With r2SCAN+rVV10, we obtain for the etch step (*N)2(*NH)Si(OH) + HF(g) + H2O(g) → (*N)2SiF(OH)···*NH2 + H2O(g) (HF adding across the Si-N back bond (to *NH), with H2O as the proton's relay) on β-Si3N4(0001) (NH2: 6.0 nm⁻², NH: 6.0 nm⁻²) (simulation box with 1.50 nm² in-plane area) (remark: this method missed its lab check on barriers) a barrier height ΔE‡ above the adsorbed pre-reaction complex of 1.30 eV, an E(TS) − E(separated reactants) of -0.03 eV and a reverse activation barrier measured from an intermediate state of 0.79 eV.